Computed values

optB88-vdW on rev-vdW-DF2 geometries gives an ordered monolayer of the phosphonic acid C11H23O3P (R-PO(OH)2 → RPO3H* + ½ H2, R = undec-10-enyl) on clean Al(111) single-crystal surface (remark: not checked against measurements; a thicker slab binds a little more weakly; a small difference, which magnifies errors) a reaction energy per additional molecule as coverage goes from 3.63 to 4.15 nm⁻² (negative if favourable) of -3.5 eV and a reaction energy per additional molecule as coverage goes from 4.15 to 4.84 nm⁻² (negative if favourable) of -3.6 eV.
PBEsol on HSE06 geometries gives interstitial Cu neighboring a substitutional Ga impurity at the Al site in alpha-Al2O3 (R-3c) (charge 0, spin 1/2, about C3 symmetry, nucleus: Cu with 1 Ga at 2.10 Å, 6 O at 2.12 to 2.17 Å and 1 Al at 2.28 Å, part of the defect, 2.1 Å from the atom with the most spin) (remark: transition-metal guests' couplings missed their lab check; this charge is never the stable one; much of the isotropic part may be the PAW potential's error; the orbital term is left out, and may be large) a Fermi contact contribution to the ⁶³Cu hyperfine coupling of 928 MHz.
HSE06 on r2SCAN geometries predicts that an O atom (neighbours Ga at 1.91 Å (which has 4 O), In at 2.05 Å (4 O), In at 2.19 Å (5 O); 3.4 Å from the defect) at an O vacancy with one H 3.4 Å away (charge 0; as H on metal; the missing O was bonded to 3 In and 1 Ga; the metals nearest to the vacant site are In at 1.6 Å, Ga at 2.2 Å, In at 2.3 Å, In at 3.3 Å and Ga at 3.6 Å) in amorphous In-Ga oxide (In:Ga = 1:1) (remark: not checked against measurements; a learned potential made the glass; this form is never the stable one in HSE06) has an oxygen-17 isotropic hyperfine coupling (HFC) of -36.6 MHz, a principal ¹⁷O hyperfine coupling constant of smallest magnitude of -25.1 MHz, an intermediate-magnitude principal component of the oxygen-17 hyperfine interaction of -25.5 MHz and a ¹⁷O hyperfine tensor eigenvalue of greatest magnitude of -59.3 MHz.
HSE06 predicts that Ga on Mg's site in MgZnSe2 (P-4m2) (an ordered alloy, with the pure elements as reservoirs) (remark: a lower state may be missing; not checked against measurements) has a formation energy for EF in the middle of the band gap of 1.24 eV, a favoured charge state with the Fermi energy at the middle of the band gap of 1 e and a defect formation energy at the valence band maximum (q = +1) of -0.23 eV.
RPBE//rev-vdW-DF2 predicts that the reaction CH3C(O)CHC(CH2)O* → CH3C(O)CHCCH2* + O* on Si-terminated PtSi(011) (axes b < a < c) precovered with 15.8 Si per nm² (1.58 nm² surface supercell) (remark: not checked against measurements; the surface itself rearranges; the layer rearranges into a higher form than its reference, and a lower one may exist; the search may have missed a lower arrangement of the layer) has a ΔrE for separately adsorbed species of -0.43 eV.
HSE06 gives V_Si + 4 H near the Si4O5N2/Si(001) interface (located in Si, interface 1 at a distance of 1.0 Å) (remark: one site in one model; its rebonding leaves an atom further out short of a bond; not checked against measurements) an EB (positive = exothermic binding) from 4 atomic H, same charge +2 on both sides of the reaction of 11.11 eV.
PBEsol ΔSCF on HSE06 geometries predicts that a Si atom (bonded to 4 C at 1.84 to 1.88 Å; bonded to the added C; 5.8 Å into the 4H-SiC from the interface at the Si face (0001) of 4H-SiC) at interstitial C (charge +1; spin moment 1 μB; 6.8 Å into the 4H-SiC from the interface at the Si face (0001) of 4H-SiC) in a stack of SiO2 on 4H-SiC(0001) and (000-1) (remark: atoms' shifts narrowly missed their lab check; one small model of the interface; the mean of any spin-split line; the frozen core made Si's shifts 12% too large in test molecules) has a Si 2p core-level shift relative to the mean binding energy inside defect-free 4H-SiC of 0.42 eV.
r2SCAN+rVV10 on rescaled PBEsol geometries predicts that the Al solute atom at the (111) surface of Ir (Fm-3m) (close-packed B step (triangular riser) of the non-reconstructed (332) vicinal face, 12.5 Å terrace width, Al line density 1 per 8.1 Å of step, reference state: Al dopant in a topmost-layer Ir site midway across the terrace) (remark: not checked against measurements) has an E_site (solute replacing Ir at the step edge) of -0.49 eV, a site energy for substitution of a top-layer Ir atom at the foot of the step of 0.42 eV, a site energy as a step-attached adatom (extra Ir atom referenced to the bulk) of 0.00 eV and a relative energy of the adatom-on-terrace configuration (additional Ir atom taken at the bulk energy per atom) of 0.86 eV.
HSE06 predicts that a substitutional F impurity at the O site in hexagonal La2O3 (P-3m1) (at the O site with 6 La neighbors (average distance 2.73 Å), spin moment 1 μB in the 0 charge state and 0 μB in the -1 charge state, with the -1 charge state in a metastable structure) (remark: the host itself traps this carrier about as well) has an acceptor ionization energy (0/-1) of 5.04 eV and a (0/-1) level's depth below the conduction band minimum of 0.20 eV.
harmonic transition-state theory on RPBE//rev-vdW-DF2 predicts that Si3H8* → SiH3SiH2SiH2* + H* on Ni/Si-terminated NiSi(111) with 1.9 EtCp/nm² preadsorbed (1.54 nm² surface supercell) (remark: a lower path, on which other bonds change too, may exist) has a log10 kb (s⁻¹ per site, unit coverages) at 300 °C of -5.3 and a log10(reaction probability per collision from the gas) at 300 °C, site blocking by the layer ignored of -17.7.
harmonic transition-state theory on RPBE//rev-vdW-DF2 gives the reaction Ru(acac)2(CO)2* → Ru(acac)(CO)2* + acac* on Ru(0001) precovered with 5.7 CO per nm² (1.59 nm² cell, acac: acetylacetonate) (remark: a lower path may have been missed; DFT didn't follow the whole path; may be too fast, as any rise to the separated fragments isn't counted; the reactant is unbound in this method, so this means little) a log10 k_fwd (s⁻¹) at 200 °C of 4.4, a log10 k_fwd (s⁻¹) at 300 °C of 6.1 and a log10 k_fwd (s⁻¹) at 400 °C of 7.2.
harmonic transition-state theory on RPBE//rev-vdW-DF2 predicts that the reaction Cu(dmap)2* → Cu(CH3N(CH3)CH2C(CH3)O)(dmap)* + H* on Al/Cu-terminated η2-CuAl(001) (axes b < c < a) (dmap: 1-dimethylamino-2-propoxide) (remark: it probably has a faster way to split) has a log10 k_fwd (s⁻¹) at 200 °C of -0.6, a log10 k_fwd (s⁻¹) at 300 °C of 2.0, a log10 k_fwd (s⁻¹) at 400 °C of 3.9, a log10 kb (s⁻¹ per site, unit coverages) at 300 °C of 8.3 and a common logarithm of the reaction probability per molecule striking the surface from the gas at 300 °C of 0.0.
HSE06 gives a substitutional Hf impurity at the Ga site in cubic GaAs (charge 0, spin 1/2, about D2 symmetry, nucleus: As with 3 Ga at 2.45 to 2.46 Å and 1 Hf at 2.58 Å, 2.58 Å from the atom with the most spin, mean of 4 alike) a ⁷⁵As nuclear quadrupole coupling constant of -107 MHz, a quadrupolar asymmetry parameter ηQ of 0.02, a Voronoi spin population of the atom of 0.024 electrons, an atomic s spin population ρs (PAW sphere) of -0.002 electrons, a spin-up minus spin-down p occupation in the atom's PAW sphere of -0.013 electrons and an atomic d spin population ρd (PAW sphere) of 0.006 electrons.
TASK on r2SCAN geometries gives titanium-doped rutile GeO2 (P42/mnm), 2.08% Ge-site substitution, 7.5×10²⁰ cm⁻³ (non-SOC calculation, ordered array of neutral impurities, host at its undoped r2SCAN lattice constants) (remark: not checked against measurements) a computed mean energy of the in-gap impurity band above the valence band maximum of 3.13 eV, a computed bottom of the impurity band in the band gap, measured from the valence band maximum of 3.13 eV, a computed high-energy edge of the impurity band in the forbidden gap, measured from the top of the valence band of 3.14 eV, a proportion of in-gap impurity band states occupied by electrons of 0.0 %, a Ti character of the in-gap impurity band of 87 % and a total projected weight of the in-gap impurity states on Ti's neighbors of 2 %.
RPBE on r2SCAN geometries gives a substitutional Mn impurity at the Al site in PtAl2 (Fm-3m) (remark: not checked against measurements) a dissolution energy of Mn with elemental bulk Mn and Al as reference states of 1.14 eV.
r2SCAN ΔSCF gives a Zn atom (neighbours O at 1.98, 1.98 and 2.05 Å; H at 1.63 Å; nearest metal In at 3.16 Å; 1.63 Å from the defect) at an O vacancy holding two H (charge +2; as one H on metal and a hydroxyl; the missing O was bonded to 2 In and 1 Zn; nearest metals Zn at 1.9 Å, In at 2.3 Å, In at 2.5 Å, Zn at 2.7 Å and In at 3.4 Å) in amorphous oxide of In and Zn in the atomic ratio 5:1 (remark: not checked against measurements; a learned potential made the glass; without the cell's charged background, about 0.2 eV higher per unit of positive charge) a Zn 2p core-level binding energy shift relative to the Zn average in the defect-free film of 0.36 eV.